Simulation summary

K$_2$AuCoO$_4$ (Amm2, #38), (010) slab, d$_{slab}$ = 6.6 Å | HISS | magnetization M 0.25 μ_B/atom
CdMn2Br6 (C2/m), sheet, 2 layers | HSE06 | magnetization M 1.11 μ_B/atom
Ba$_2$MnN$_4$ (Fmmm, #69) | LDA (remark: doubtful) | magnetization M 0.14 μ_B/atom
Mg2ZnNiO4 (Cmmm) | PBEsol+U (remark: not the ground state) | magnetization M 0.25 μ_B/atom
RhPd$_3$ (I4/mmm, #139) | PBEsol | magnetization M 0.28 μ_B/atom
D03 Mg$_3$Tb | OFR2 | magnetization M 1.44 μ_B/atom
intermetallic CeAu4Zn2 (I4/mmm, #139) | WC | magnetization M 0.00 μ_B/atom
Sc$_3$RuCo$_2$Sn$_3$ (P-62m, #189), (10-10) slab, d$_{slab}$ = 19.2 Å | vdW-DF2 | magnetization M 0.02 μ_B/atom
RuNbO$_4$ (I4$_1$md, #109), (110) slab, d$_{slab}$ = 4.8 Å | HISS | magnetization M 0.17 μ_B/atom
CoCu$_5$Al (I4mm, #107), (100) slab, d$_{slab}$ = 6.5 Å | PBEsol | magnetization M 0.24 μ_B/atom
Co$_5$RuGe$_2$Si (Amm2, #38) | HSE06 (remark: doubtful: it relaxed to a cell whose proportions differ from the given one's by over 8%) | magnetization M 0.94 μ_B/atom
CaCoSb$_2$ (P4/nmm, #129) | HSE06 | magnetization M 0.46 μ_B/atom
CsReF$_6$ (R-3, #148), (11-20) slab, d$_{slab}$ = 4.0 Å | HISS | magnetization M 0.25 μ_B/atom
Rh$_5$CoAl$_4$ (P4/mmm, #123) | r²SCAN | magnetization M 0.30 μ_B/atom
Mn3Co4Ga (I4/mmm), (100) surface, 6.0 Å film | r²SCAN | magnetization M 2.09 μ_B/atom
Cs$_2$InCrI$_6$ (Fm-3m, #225) | HSE06 (remark: not the ground state) | magnetization M 0.30 μ_B/atom